Task: estimate the DFT-r2SCAN result for Ba₈SrAu₅ (space group C2/m).
Answer: closest Ba–Au contact distance 3.26 Å and closest Ba–Sr contact distance 4.71 Å

Q: What does DFT-r2SCAN give for AlPuO₃ (space group Pm-3m)?
A: The closest Al–O contact distance is 1.87 Å and the closest Pu–O contact distance is 2.65 Å.